Computed values

Calculations on an isolated slab with 6 metal-atom layers built from bulk P42/nmc ZrO2 in the (101) orientation (Ta substituting Zr (1) and N substituting O (1) per 45 Å² surface cell, in the first cation layer, bare, hkl referred to 3.6 × 3.6 × 5.2 Å) with r²SCAN+rVV10 (remark: this method missed its lab check) yield a ΔE_seg from the slab center, negative if favorable of -0.232 eV per Ta.